First-principles data

We ran PBE on HfZr2Nb2N5 (R3m) ([0001] axis strained uniaxially by -1%) and found that its DOS within ~0.2 eV of EF is 0.363 states/eV per atom, its strain energy Es is 1.090 meV atom⁻¹ and its stress along the uniaxial loading direction (positive for tension) is -2.827 GPa. We ran r²SCAN on beta-Y2Si2O7 (C2/m) (+1.12% shear strain between [010] and [100]) (remark: doubtful: the differences between the cells may be largely numerical noise or rounding) and found that its electron effective mass is 0.52 mₑ. We ran TPSS on SnO2 (Fddd) and found that its calculated direct gap Eg,dir is 2.268 eV. Measurements on SnO2 (rutile, P42/mnm) find a band gap of 3.7 eV. When HfW2MoN4 (P-3m1) (under biaxial strain of +1.5% in the (10-10) plane) is calculated with AM05, the calculated VBM–CBM gap is 0.00 eV. When Si2CGe (Pm) (at 4.5 GPa) is calculated with PW91, the calculated VBM–CBM gap is 0.00 eV. When PtPd3Si4 (Pm) (under biaxial strain of +2.4% in the (010) plane) is calculated with r²SCAN, the distance from silicon to the furthest atom in its first coordination sphere is 2.805 Å and the (010) out-of-plane strain is -3.293 %. We ran PBE+D3(BJ) on In3GaTe2Se2 (P3m1) and found that its atomic volume is 30.7 Å³ per atom. We ran HSE06 on TiTaO4 (P-42_1m) (under biaxial strain of -1.5% in the (001) plane) and found that its highest spin moment of any atom is 0.864 μ_B.